Simulation summary

lithium diarsenate (Li₄As₂O₇) in P-1, #2, electron carriers
functional: r2SCAN+SOC
Seebeck coefficient at 900 K and a carrier concentration of 1e+18 cm⁻³: -577 μV K⁻¹
Seebeck coefficient at 900 K and a carrier concentration of 1e+19 cm⁻³: -379 μV K⁻¹
Seebeck coefficient at 900 K and a carrier concentration of 1e+20 cm⁻³: -192 μV K⁻¹
Seebeck coefficient at 900 K and a carrier concentration of 1e+21 cm⁻³: -53 μV K⁻¹

LaAu₃Sc₄O₁₂ in Im-3, #204, electron carriers
functional: HSE06+SOC
Seebeck coefficient at 900 K and a carrier concentration of 1e+18 cm⁻³: -784 μV K⁻¹
Seebeck coefficient at 900 K and a carrier concentration of 1e+19 cm⁻³: -586 μV K⁻¹
Seebeck coefficient at 900 K and a carrier concentration of 1e+20 cm⁻³: -388 μV K⁻¹
Seebeck coefficient at 900 K and a carrier concentration of 1e+21 cm⁻³: -197 μV K⁻¹